Crystal, System, Theory, Remark, "Activation energy of the defect's diffusivity (charge +1, 100 to 400 °C) [eV]"
interstitial H in amorphous InGaZnO4, mean over samples, HSE06 (relaxed in HSE06) + transition-state theory with r²SCAN prefactors, "a learned potential made the glass; the activation energy is too high, to judge by measurements", 1.31